DFT results

Formula, System, Method, Remark, Result
antipolar orthorhombic (Pbca) Hf0.5Zr0.5O2 with Pb on 9.38% of the cation sites and compensating vacancies on 4.69% of the O sites, "stress-free, one quasi-random Zr15Hf14Pb3O61 cell", r2SCAN+rVV10, -, CN_eff(Pb) 5.5; average first-shell bond length of Pb 2.425 Å; CN_eff(Hf) 6.4; average first-shell bond length of Hf 2.116 Å; CN_eff(Zr) 6.6; average first-shell bond length of Zr 2.145 Å
monoclinic P21/c ZrO2 with 6.25% cation-site Pb doping and 3.12% of O sites vacant for charge compensation, "zero stress, one Zr30Pb2O62 special quasirandom structure (SQS)", r2SCAN+rVV10, -, CN_eff(Pb) 4.4; average first-shell bond length of Pb 2.351 Å; CN_eff(Zr) 6.5; average first-shell bond length of Zr 2.137 Å; CN_eff(O) 3.3; average first-shell bond length of O 2.141 Å
"Pb-doped Sr2TiO4 (Ruddlesden-Popper phase, 2 Sr replaced per 4 formula units)", "most stable of the configurations tested, unstressed P-1 structure", r2SCAN+rVV10, not checked against measurements, CN_eff(Pb) 5.7; Δr_max(Pb) from the ideal site 0.20 Å; average bond length d_av of Ti 1.953 Å; shortest Ti bond length 1.867 Å; CN_eff(Ti) 5.8; Δr_max(Ti) from the ideal site 0.08 Å
"Pb-doped Sr2TiO4 (Ruddlesden-Popper phase, 1 Sr replaced per 4 formula units)", "stress-free, space group Cm", r2SCAN+rVV10, not checked against measurements, CN_eff(Pb) 6.7; Δr_max(Pb) from the ideal site 0.23 Å; average bond length d_av of Ti 1.954 Å; shortest Ti bond length 1.889 Å; CN_eff(Ti) 5.9; Δr_max(Ti) from the ideal site 0.06 Å
polar orthorhombic (Pca21) Hf0.5Zr0.5O2 with Pb on 6.25% of the cation sites and compensating vacancies on 3.12% of the O sites, "stress-free, one quasi-random Hf15Zr15Pb2O62 cell", r2SCAN+rVV10, -, CN_eff(Pb) 5.6; average first-shell bond length of Pb 2.424 Å; CN_eff(Hf) 6.6; average first-shell bond length of Hf 2.126 Å; CN_eff(Zr) 6.5; average first-shell bond length of Zr 2.140 Å
rutile cell of 8 TiO2 formula units with substitution of 1 Pb for Ti and 2 F for O, "Imm2 symmetry, lowest in energy of the configurations tested, relaxed at zero stress", r2SCAN+rVV10, not checked against measurements, CN_eff(Pb) 5.5; Δr_max(Pb) from the ideal site 0.46 Å; Δr_max(O) from the ideal site 0.50 Å; Δr_max(F) from the ideal site 0.34 Å
antipolar orthorhombic (Pbca) ZrO2 with Pb on 3.12% of the cation sites and compensating vacancies on 1.56% of the O sites, "stress-free, one quasi-random Zr31PbO63 cell", r2SCAN+rVV10, -, CN_eff(Pb) 6.1; average first-shell bond length of Pb 2.432 Å; CN_eff(Zr) 6.7; average first-shell bond length of Zr 2.147 Å; CN_eff(O) 3.4; average first-shell bond length of O 2.147 Å